First-principles data

| Formula | Symmetry | Case | Functional | Result | lab value |
|---|---|---|---|---|---|
| ZnGa₂O₄ spinel | - | +1.2% axial strain in the [111] direction | DFT-PBEsol | a-axis length 8.369 Å; mass per unit volume 6.093 g/cc; average distance from each atom to its closest neighbor 1.984 Å; minimum first-shell distance around Zn 1.975 Å; distance from Zn to its farthest first-shell neighbor 1.986 Å; strain averaged over the two transverse directions -0.295 % | unstrained ZnGa2O4 (Fd-3m): density 6.1544 g/cm³; unstrained ZnGa2O4 (spinel, Fd-3m): a = 8.323 Å |
| Mn6IrPt | P-6m2 | +1% biaxial strain in the (0001) plane | DFT-r2SCAN | computed E_gap 0.00 eV | - |